compound & space group & system & method & result \\
\hline
Mg4BeSe2Te3 & Imm2 & - & HSE & ρ 3.798 g/cm3; average nearest-neighbor distance 2.599 Å; a-axis lattice constant 4.274 Å; lattice parameter b 4.276 Å; cell parameter along the c axis 30.95 Å; avg. NN distance at the Be site (4 neighbors) 2.512 Å \\
CaTl2I4 & C2/m & external pressure of 3 GPa & GGA-PBEsol & ρ 6.776 g/cm3; average nearest-neighbor distance 3.097 Å; shortest center-to-vertex distance in the Tl coordination polyhedron 3.306 Å; largest Tl–ligand distance in the first coordination shell 3.488 Å; change in cell volume -17.10 % \\